Calculated properties

Formula, Case, Theory, Remark, Result
one HF molecule on unsupported monolayer 1H-MoS2 with a double S vacancy spanning both faces at the shortest possible distance, physisorbed configuration, r2SCAN+rVV10, the molecule can also react with the sheet, theoretical zone-center energy gap in a periodic sheet of 79 atoms 1.16 eV
free-standing monolayer h-BN with a triangular 16-atom hole (ten B and six N) whose 12 rim atoms are replaced by O, 112-atom sheet supercell, HSE06-D3(BJ) on r2SCAN+rVV10 geometries, -, theoretical gap between the filled and empty levels at Γ 6.05 eV